## cadmium germanium nitride (CdGeN2), (010)-oriented film, about 14 Å thick, orientation given in the ordered crystal's axes, with magnesium in place of the outermost cadmium
HISS results
electron affinity: 3.7 eV

## WFeIr2 (I4/mmm)
PET-OMat-S (machine-learned potential) results
formation enthalpy: -0.2 eV/atom

## SnZrO3 (R-3), neutral Sn vacancy, 40-atom cell, from the pure elements
optB88-vdW results
remark: doubtful: it includes the strain energy of another functional's geometry
ΔEf: 4.4 eV

## strontium orthostannate (Sr2SnO4) (P42/ncm), Au-for-Sn substitution (Au_Sn), 1-in-4 replacement
AM05 results
remark: doubtful: it includes the strain energy of another functional's geometry
energy of substitution: 5.9 eV

## PbHgSeS (Pm)
MS-PBEl results
remark: doubtful: it includes the strain energy of another functional's geometry
ΔE_mix vs. P3m1 PbHgS2 and P3m1 PbHgSe2: 3.946 meV atom⁻¹

## CoAg2Al2 (I4mm), Cd-for-Al substitution (Cd_Al) (12-fold site), 1-in-10 replacement
LDA results
remark: doubtful: it includes the strain energy of another functional's geometry
energy of substitution: 0.2 eV

## BaIr2Sn2 (P4/nmm), (100)-oriented surface, film thickness 9.1 Å
r2SCAN results
WF: 3.6 eV

## NaCuMnSe2 (Cm), neutral Mn vacancy, 30-atom cell
PBEsol+DMFT results
largest persistent d-electron local moment in the paramagnet: 4.656 Bohr magnetons
highest instantaneous on-site magnetic moment of the d electrons: 4.694 Bohr magnetons

## Ag2CuInSe4 (I-42m), (100)-oriented surface, film thickness 14.2 Å
r2SCAN results
WF: 5.6 eV

## CaY2Ru (P4/mmm), (110) surface, 12.0 Å film
HSE06 results
calculated electronic band gap: 0.0 eV

## Ir3Se2Te4 (C2/m), (110) surface, 7.7 Å film
HSE06 results
remark: doubtful: it includes the strain energy of another functional's geometry
surface energy: 1.2 J/m²

## La6SbTe3S2 (C2/m), (010) surface, 13.0 Å film
HSE06 results
WF: 2.4 eV

## UO2Br (Cmcm), sheet, 2 layers
rev-vdW-DF2+U results
magnetization M: 0.2 Bohr magnetons per atom

## WPt3Ni (C2/c)
r2SCAN results
atomic volume: 14 A^3/atom

## BaAl2Ge2 (I4/mmm), (100)-oriented surface, film thickness 8.5 Å
vdW-DF-cx results
WF: 3.9 eV

## rutile vanadium dioxide, Sn-for-vanadium substitution (Sn_V), 1-in-8 replacement
r2SCAN results
energy of substitution: 2.8 eV

## YbCuAs2 (P4/nmm)
r2SCAN results
remark: doubtful
electronic density of states near the Fermi level (within about 0.2 eV): 1.047 states/eV per atom

## Hf2RuRh (Fm-3m), (110)-oriented surface, film thickness 6.8 Å
r2SCAN results
mean nearest-neighbor separation: 2.737 Å
extent of the slab's atomic coordinates along the surface normal: 4.640 Å
smallest interatomic separation: 2.660 Å

## CsO3Br (R3m), (11-20)-oriented surface, film thickness 12.9 Å
PBEsol results
VBM depth below vacuum: 6.6 eV

## Ba3Zn2Sn2 (C2/m), Al-for-Zn substitution (Al_Zn), 1-in-8 replacement
PBEsol results
energy of substitution: 0.1 eV

## NbRhNi (Amm2), (010)-oriented surface, film thickness 3.6 Å
HSEsol results
WF: 4.2 eV

## uranyl fluoride (UO2F2), 2D sheet
PBEsol results
VBM depth below vacuum: 8.8 eV

## SrHOBr (C2/m), N-for-O substitution (N_O), 1-in-8 replacement
PBEsol results
calculated widest band gap in the vicinity of the Fermi level: 2.676 eV
calculated electronic gap between occupied and empty levels: 0.508 eV

## AgAuAl2O4 (P-6m2), (11-20) surface, 4.3 Å film
vdW-DF-C09 results
remark: doubtful: it includes the strain energy of another functional's geometry
surface energy: 1.9 J/m²